{"formula": "Bi2O2Se", "sg": "#139", "case": "uniaxially strained by -0.8% along [001]", "xc": "PBE+D3(BJ)", "energy relative to the unstrained cell [meV/atom]": 0.459, "uniaxial stress, positive in tension [GPa]": -0.849}
{"formula": "Ba2TiSnO6", "sg": "#123", "case": "(001) plane strained biaxially by -0.5%", "xc": "rigid-ion Morse (force field)", "energy relative to the unstrained cell [meV/atom]": 0.545, "mean in-plane stress, positive in tension [GPa]": -1.307}
{"formula": "In2GaYN4", "sg": "#6", "case": "uniaxially strained by -1% along [001]", "xc": "SevenNet-l3i5 (machine-learned potential)", "energy relative to the unstrained cell [meV/atom]": 0.628, "uniaxial stress, positive in tension [GPa]": -1.294}
{"formula": "wurtzite AlN", "sg": "P63mc", "case": "-4.5% biaxial strain in the (11-20) plane, other dimensions held", "xc": "SevenNet-l3i5+D3(BJ) (machine-learned potential)", "energy relative to the unstrained cell [meV/atom]": 65.02, "mean in-plane stress, positive in tension [GPa]": -23.80}